Computed values

Compound; Case; Theory; Shortest bond length Ni-Al [Å]; Longest bond length Ni-Al [Å]; Shortest bond length Ni-Ni [Å]; Longest bond length Ni-Ni [Å]; Bond length Ni-C (to the adsorbate) [Å]
clean NiAl(110); "surface Ni atom (bonded to 6 Al and 3 Ni, and to 2 C of the adsorbate; level with the adsorbate-free surface's top heavy atom) beside intact adsorbed thiophene, coverage 1.08 per nm²"; r2SCAN+rVV10; 2.39; 2.72; 2.71; 2.82; 2.09